DFT results

Q: What does r²SCAN give for Ho2Te4O11 (C2/c, monoclinic)?
A: The m_h* (5° from c) is 1.1 mₑ, the m_h* along b is 5.4 mₑ and the m* of holes at 5° from the normal to (100) is 6.4 mₑ.

Q: What does r²SCAN give for TiNiIn5 (P4/mmm)?
A: The per-atom electron population of the occupied In(5p) states is 2.1 and the E_F-referenced center of mass of the occupied In 5p partial DOS is -3.97 eV.